Calculated properties

Within DFT-PBEsol, cubic HfZr3 [Pm-3m] (compare: mixture) is found to have a V0 (PBEsol) of 22.07 A^3/atom and a PBEsol formation energy of 0.043 eV/atom. cubic Na2Sn2O3 [I213] (compare: mixture) was studied in DFT-PBEsol, where its V0 (PBEsol) equals 16.34 A^3/atom and its PBEsol formation energy equals -1.419 eV/atom. Within DFT-PBEsol, SrPd2Ga2 [I4/mmm] (compare: mixture) is found to have a V0 (PBEsol) of 19.59 A^3/atom and a PBEsol formation energy of -0.706 eV/atom. orthorhombic LaNiAl4 [Cmcm] (compare: mixture) was studied in DFT-PBEsol, where its V0 (PBEsol) equals 18.03 A^3/atom and its PBEsol formation energy equals -0.540 eV/atom.